formula & system & method & remark & result \\
\hline
ionizing collision of an electron with a free BFCl$_{2}$ molecule producing BFCl + Cl⁺ + 2e & - & B2GP-PLYP-D3(BJ)//ωB97X-D3(BJ) & not checked against measurements & 0 K thermochemical limit for the reaction 17.97 eV \\
bare amorphous InGaZnO4 & recoil ejection of O from the surface, kick along the outward normal to the O atom, which has 1 O-In and 1 O-Ga bonds to the surface and is outermost, 1.16 nm² cell at 0 K & DFT (r2SCAN) & a learned potential made the glass & d(O–In) for the bond to the surface before the kick 2.01 Å; d(O–Ga) for the bond to the surface before the kick 1.79 Å; net Bader charge of the kicked oxygen atom prior to recoil -1.15 e; average QTAIM charge of the Ga atoms directly bonded to it before the impulse 1.84 e; average QTAIM charge of the In atoms directly bonded to it before the impulse 1.80 e \\
isolated F⁰–Rh⁰ atom pair & lowest-energy state found, with respect to the isolated atoms & scalar-relativistic ωB97M-V & not checked against measurements & two-body interaction energy at 1.1 Å separation 28.85 eV; two-body interaction energy at 1.2 Å separation 15.66 eV; two-body interaction energy at 1.3 Å separation 7.470 eV; two-body interaction energy at 1.4 Å separation 2.288 eV; two-body interaction energy at 1.5 Å separation -0.842 eV; two-body interaction energy at 1.6 Å separation -2.648 eV \\
bare W(110) surface & (cyclopentadienyl)tris(dimethylamido)hafnium adsorbed on a full inhibitor layer of bis(dimethylamino)dimethylsilane (bound by SiMe2(NMe2)2 → SiC4H12N* + C2H6N*; 1.3 per nm²), less one molecule per cell,, surface cell area 1.48 nm² & rev-vdW-DF2//r2SCAN+rVV10 & not checked against measurements & adsorption energy for molecular (undissociated) adsorption, negative if favorable -1.80 eV \\